1. Ge3Si2C (Cm), (010) surface plane, 5.4 Å thick film: DFT-PBEsol work function 4.9 eV
2. ScV2N2Br (P-6m2), neutral Br interstitial, 24-atom cell, from the pure elements: rSCAN (remark: doubtful: it includes the strain energy of another functional's geometry) ΔEf 1.3 eV
3. AuBi2, film, in (111) orientation,, ≈8 Å thick, Bi → Ag substitution at the outermost Bi sites: r2SCAN+rVV10 work function 4.6 eV
4. ordered TiSi0.5Ge0.5 (C2/m), As_{Si} center, 12.5% As doping: DFT-PBEsol unit-cell edge length a 8.364 Å, length of lattice vector b 3.628 Å, lattice parameter c 4.460 Å, average distance from the dopant site to its 12 nearest neighbors 2.842 Å, change in average atomic volume 0.917 %
5. Cs4HFI2 (Cmmm): SCAN (remark: doubtful: it includes the strain energy of another functional's geometry) alloy formation enthalpy from the P4/mbm parent compounds Cs2FI and Cs2HI 1.952 meV atom⁻¹
6. Pd, film, in (311) orientation,, around 10 Å in thickness: DFT (LDA) density of states within about 0.2 eV of the Fermi energy 2.148 states/eV per atom
7. ordered InSe0.25S0.75 (Pm-3m): SCAN density of states within about 0.4 eV of the Fermi energy 0.423 states/eV per atom
8. InGaBi2 (P3m1), (11-20) surface, 6.9 Å film: DFT-PBEsol ionization energy 4.5 eV
9. BeHgZnTe3 (Cm), (010) surface plane, 4.3 Å thick film: DFT (r2SCAN) conduction band minimum below the vacuum level 3.4 eV
10. ordered Ge1.5Si1.5N4 (Pm), Va_{Ge}⁰ center (site 2 of 3), supercell of 28 atoms: PBE+D3 cell spin magnetic moment 4 Bohr magnetons, largest atomic spin magnetic moment 0.842 Bohr magnetons
11. rock-salt SnSe, Sn_{Se}⁰ center, supercell of 32 atoms: DFT-PBEsol mean outward relaxation of the nearest neighbours around the defect 0.020 Å, largest displacement magnitude among host-lattice atoms 0.020 Å
12. Ta2O5 (Cmmm), under +0.8% of biaxial strain in the (001) plane: DFT (r2SCAN) calculated largest Eg near the Fermi energy 2.663 eV, calculated energy gap between occupied and unoccupied states 2.663 eV; vs experimental value: unstrained Ta2O5 (phase not stated): band gap 4.2 eV (300 K)
13. Fe2Ni (P-3m1): DFT (LDA) magnetization M 1.9 μB/atom
14. ordered Si0.5Ge0.5 (C2/m), (001) surface plane, 20.1 Å slab, dangling bonds saturated with H: DFT-PBEsol ionization energy 4.6 eV
15. NaLiCl2 (P4/mmm): DFT (r2SCAN) volume 20 Å³ per atom
16. In2PSb (P3m1), neutral P-on-In antisite (next to 1 P and 3 Sb), 36-atom cell: PBE0 cell spin magnetic moment 2 Bohr magnetons, largest atomic spin magnetic moment 0.102 Bohr magnetons